Calculated properties

substrate-free ZrO2 film with a thickness of 8 cation layers, cut parallel to the (011) plane of the polar Pca21 crystal, polar along c, each face carrying 3 × 2 F in place of 3 O per 38 Å²
functional: r²SCAN+rVV10
remark: not checked against measurements
Δd_7,8/d_bulk (cation layers counted from the positive-polarization face): -4.7 %